Calculated properties

We ran HSE06+D3 on In7GaTe3Se5 (space group P3m1) (+3% biaxial strain in the (0001) plane) and found that its lattice constant a is 4.227 Å, its lattice constant c is 34.18 Å, its density is 5.183 g/cm³, its mean distance to the nearest neighbour is 2.720 Å, its shortest distance from Ga to its first shell of neighbours is 2.617 Å and its longest distance from Ga to its first shell of neighbours is 2.639 Å.

When FeRh4AgGa2 (space group P4/mmm) is calculated with LDA, the density of states within about 0.2 eV of the Fermi level is 0.543 states/eV per atom, the spin polarisation near the Fermi level is -6.56 %, the largest spin moment on one atom is 3.022 μB, the magnetocrystalline anisotropy (positive for an easy axis) is -0.077 meV/atom, the magnetocrystalline anisotropy per volume (positive for an easy axis) is -0.900 MJ/m³ and the orbital moment of the most magnetic element is 0.095 μB.